DFT results

Q: What does AM05 give for GaLa2Te (space group P4/mmm)?
A: The volume is 31.6 Å³ per atom.

Task: estimate the PBEsol result for Ga8Pb (space group I4/mmm).
Answer: volume 19.4 Å³ per atom

Q: What does r2SCAN give for IrNiCo (space group P3m1)?
A: The net magnetic moment is 1.09 μB per atom.

Task: estimate the optB88-vdW result for C12H20CoN2O12 (space group C2/m) (at 2 GPa).
Answer: largest spin moment on one atom 2.650 μB

Task: estimate the LDA result for chlorine (Cl) (space group C2/m).
Answer: mean electron effective mass 0.74 electron masses

Task: estimate the optB88-vdW result for ReTa2S4Se2 (space group P3m1) (remark: doubtful: it includes the strain energy of another functional's geometry).
Answer: formation energy -0.90 eV per atom

Task: estimate the LDA result for MoHf2Se2Te4 (space group P3m1) (remark: doubtful: it includes the strain energy of another functional's geometry).
Answer: formation energy -0.54 eV per atom

Q: What does GFN1-xTB (tight binding) give for ordered Zr0.5Ti2.5S4 (space group Cmmm) (uniaxial strain ∥ [001]: +3%)?
A: The calculated band gap is 0.00 eV.

Measurements on U3Si (I4/mcm) find a formation enthalpy of -22 kcal/mol, or -0.239 eV/atom (298 K).
Q: What does r2SCAN give for tetragonal triuranium silicide?
A: The formation energy is -0.26 eV per atom.

Task: estimate the PBEsol result for TiVN2 (space group R-3m) (+2.4% uniaxial strain along [11-20], other dimensions held).
Answer: density of states within about 0.2 eV of the Fermi level 0.553 states/eV per atom, mean Fermi velocity 4.576 10⁵ m/s, energy relative to the unstrained cell 8.619 meV/atom and uniaxial stress, positive in tension 12.72 GPa

Task: estimate the PBEsol result for Rh4VMg3 (space group R-3m).
Answer: volume 14.2 Å³ per atom

Task: estimate the PBEsol result for CaCuAl4Ge2 (space group R-3m).
Answer: formation energy -0.33 eV per atom

Q: What does PBEsol give for MgCoTi2 (space group F-43m) (keeping the Mn2CoMg lattice)?
A: The density of states within about 0.2 eV of the Fermi level is 1.085 states/eV per atom, the mean Fermi velocity is 1.997 10⁵ m/s, the spin polarisation near the Fermi level is 71.30 % and the largest spin moment on one atom is 0.738 μB.

Task: estimate the r2SCAN result for AlIn6P5Sb2 (space group R3m) (-2.4% (0001) biaxial strain).
Answer: volume 26.5 Å³ per atom

Task: estimate the HSE06 result for BeHgZnCdS4 (space group Cm).
Answer: calculated band gap 2.25 eV

Q: What does OFR2 give for Al5Co2Ru3 (space group R-3m) (external pressure of 3 GPa)?
A: The volume is 12.3 Å³ per atom.

Q: What does LDA give for Hg2Pb3S4Te (space group R3m) (external pressure of 2 GPa)?
A: The calculated band gap is 0.00 eV.

Task: estimate the rSCAN result for Ga8Mn3Hf (space group P3m1) (external pressure of 6 GPa).
Answer: density of states within about 0.4 eV of the Fermi level 0.381 states/eV per atom, spin polarisation near the Fermi level -7.07 % and largest spin moment on one atom 3.817 μB

Task: estimate the rev-vdW-DF2 result for TaWSSe3 (space group P-3m1) (remark: doubtful: it includes the strain energy of another functional's geometry).
Answer: formation energy -0.76 eV per atom

Q: What does PET-OMat-S (machine-learned potential) give for Ga2B2As3Sb (space group P3m1) (remark: without LO-TO splitting)?
A: The highest zone-center phonon frequency is 606 cm⁻¹.

Task: estimate the rVV10 result for C10H10Cl4N2Pt (space group C2/m).
Answer: calculated band gap 0.74 eV

Task: estimate the PBEsol result for AlCoFe2C (space group P4/mmm).
Answer: net magnetic moment 0.37 μB per atom

Q: What does rev-vdW-DF2 give for TaZrHfSe6 (space group P3m1)?
A: The volume is 23.8 Å³ per atom.

Q: What does LDA give for BeHg3Te4 (space group I-42m)?
A: The formation energy is -0.20 eV per atom.

Task: estimate the SCAN result for IrRu (space group P-3m1) (-2% (0001) biaxial strain).
Answer: mean Fermi velocity 5.763 10⁵ m/s, energy relative to the unstrained cell 27.33 meV/atom and mean in-plane stress, positive in tension -17.30 GPa

Q: What does SevenNet-l3i5+D3(BJ) (machine-learned potential) give for Sr2SiPtO6 (space group I4/m)?
A: The shear modulus (Hill average) is 50.35 GPa, the Young's modulus (Hill average) is 138.4 GPa, the elastic constant C11 is 281.4 GPa, the elastic constant C12 is 110.5 GPa, the elastic constant C13 is 153.5 GPa and the elastic constant C33 is 250.8 GPa.

Q: What does r2SCAN+D3(BJ) give for ordered ZrS0.2Se1.8 (space group P3m1)?
A: The density is 5.260 g/cm³, the mean distance to the nearest neighbour is 2.672 Å, the lattice constant a is 3.773 Å, the lattice constant c is 30.69 Å and the mean distance from the Zr site to its 6 nearest neighbours is 2.676 Å.

Task: estimate the HSE06 result for Mn6S4SeTe (space group Cm) (uniaxial strain ∥ [001]: +1%) (remark: not the ground state).
Answer: longest distance from Se to its first shell of neighbours 2.595 Å and mean transverse strain -0.356 %

Task: estimate the HSE06 result for ordered Si0.5Ge2.5N4 (space group Pm).
Answer: mean electron effective mass 0.30 electron masses

Q: What does r2SCAN give for VNi4Si3 (space group Cmm2)?
A: The calculated band gap is 0.00 eV.

Task: estimate the HSE06 result for Pd11Hf9 (space group I4/m) (remark: doubtful: it includes the strain energy of another functional's geometry).
Answer: formation energy -0.81 eV per atom

Task: estimate the r2SCAN result for copper pyroarsenate (Cu2As2O7) (space group C2/m) (uniaxial strain ∥ [001]: -1.6%).
Answer: longest distance from Cu to its first shell of neighbours 1.983 Å and mean transverse strain 0.551 %